Compound, Space group, Case, Method, Remark, Result
Al1 Ru1, "Pm-3m, No. 221", "unsupported nanowire of diameter 1.33 nm with its axis along [111], made, 54 atoms per repeat, as Al27Ru27, 300 K, current along the wire", PBEsol on rescaled r2SCAN geometries, not checked against measurements; functionals differ widely on its moments; the k-mesh may miscount a channel, ballistic conductance 10.3 G₀; area-normalized ballistic conductance 0.577 ×10¹⁵ S/m²; area-normalized ballistic conductance relative to bulk 0.414; conductivity normalised by its bulk value at the same constant τ 0.138
"Al–La pair (neutral atoms, isolated)", -, "lowest electronic state found, relative to the separate atoms", scalar-relativistic MP2, not checked against measurements, interatomic potential energy U(r) at r = 0.25 Å 7732.9 eV; interatomic potential energy U(r) at r = 0.3 Å 5146.0 eV; interatomic potential energy U(r) at r = 0.35 Å 3519.4 eV; interatomic potential energy U(r) at r = 0.4 Å 2458.8 eV; interatomic potential energy U(r) at r = 0.45 Å 1774.3 eV; interatomic potential energy U(r) at r = 0.5 Å 1322.8 eV